bare RuAl(110) surface, ordered monolayer of the phosphonic acid C7H9O3P (R-PO(OH)2 → RPO3H* + ½ H2, R = benzyl), 3.99 molecules/nm², 2 per cell by rev-vdW-DF2 (remark: r2SCAN+rVV10's magnetism here may be an artefact) => mean number of bonds to the surface 2 per molecule, mean bond length from the molecule's O to the surface's Ru 2.25 Å, mean bond length from the molecule's O to the surface's Al 1.89 Å
amorphous SiO2 with 1.4 free OH groups per square nanometre, ligand transfer O* + PF5 → O-PF4* + F*, which hands F to a top Si atom (originally bonded to 4 O), 1.45 nm² surface cell by ωB97M-V//r2SCAN+rVV10 (remark: not checked against measurements; one patch of a glass that a learned potential made; other bonds change too; the site is in a strained three-membered ring; the surface is metastable, as it has a lower form) => reverse barrier 1.93 eV
Hf0.5Zr0.5O2 in the polar orthorhombic Pca2_1 structure with S substituted on 6.25% of the anion sites, zero stress, single Hf16Zr16O60S4 SQS, homogeneous polarization switching via Pbcm, O ions crossing the cation planes by DFT-LDA (remark: the same calculation in r2SCAN+rVV10 missed its lab check; real films switch at far lower fields) => intrinsic coercive field from the path's steepest slope (forward) 9.3 MV/cm, intrinsic coercive field from the path's steepest slope (backward) 9.3 MV/cm
ordered Ga0.875Al0.125As (space group F-43m, no. 216), Sn_Al, chemically ordered alloy by DD-RSH-CAM + a hydrogenic model with r2SCAN's band mass (remark: spin-orbit coupling matters here, and is left out; this method missed its lab check) => transition level above valence band (+1/0) 1.71 eV, transition level below conduction band (+1/0) 0.00 eV
single Pt adatom at a close-packed step of Rh(100) by transition-state theory on RPBE with PBEsol's prefactor (remark: the same calculation in r2SCAN+rVV10 missed its lab check on barriers) => rate per path of hopping on the terrace (25 °C) 0.00061 s⁻¹, rate per path of hopping on the terrace (100 °C) 0.82 s⁻¹, rate per path of hopping on the terrace (250 °C) 3000 s⁻¹, rate per path of hopping on the terrace (400 °C) 280000 s⁻¹
amorphous gallium-zinc oxide (1:5 Ga:Zn), Zn atom (bonded to 4 O; 2.72 Å from the defect) at an O vacancy (charge 0; the missing O was bonded to 1 Ga and 2 Zn; nearest metals Zn at 1.6 Å, Zn at 1.6 Å, Ga at 2.4 Å, Zn at 2.7 Å and Zn at 2.8 Å) by LAK on r2SCAN geometries (remark: such values missed their lab check; a learned potential made the glass) => quadrupole coupling C_Q of ⁶⁷Zn -16.3 MHz
CaF2(111), ligand transfer F* + SiCl2(CH3)2 → Cl* + SiFCl(CH3)2, which hands Cl to a top Ca atom (originally bonded to 7 F), 1.52 nm² cell by transition-state theory on ωB97M-V//r2SCAN+rVV10 (remark: r2SCAN+rVV10 missed its lab check on barriers; a lower path may exist) => log10 of the rate of crossing the barrier in s⁻¹ (from the gas at 1 Torr, per free site, 150 °C) -1.6, log10 of the rate of crossing the barrier in s⁻¹ (from the gas at 1 Torr, per free site, 250 °C) -1.3, log10 of the rate of crossing the barrier in s⁻¹ (from the gas at 1 Torr, per free site, 350 °C) -1.1, log10 of the rate constant of crossing the barrier in s⁻¹ (from the adsorbed state, 150 °C) 5.3, log10 of the rate constant of crossing the barrier in s⁻¹ (from the adsorbed state, 250 °C) 6.5, log10 of the rate constant of crossing the barrier in s⁻¹ (from the adsorbed state, 350 °C) 7.3
Al0.25Ga0.75N/GaN(0001) with the Al0.25Ga0.75N coherently strained to the substrate, N atom (bonded to 4 Ga at 1.94 to 1.98 Å; 5.1 Å from the defect's centre; 1.6 Å into the GaN from the interface at the Ga face (0001) of GaN) at an N vacancy (charge +1; 3.5 Å into the Al0.25Ga0.75N from the interface at the Ga face (0001) of GaN) in a stack by PBEsol ΔSCF on HSE06 geometries (remark: atoms' shifts narrowly missed their lab check; one small model of the interface; the alloy is an ordered stand-in) => core-level N 1s binding-energy shift (relative to the same atom without the defect) 0.32 eV, initial-state part of the N 1s shift (relative to the same atom without the defect) 0.36 eV, final-state (screening) part of the N 1s shift (relative to the same atom without the defect) -0.04 eV